Computed values

DFT (PBEsol) run on lead zirconium oxide PbZrO3 (#221), fixed PbTiO3 cell finished: computed smallest direct gap = 2.270 eV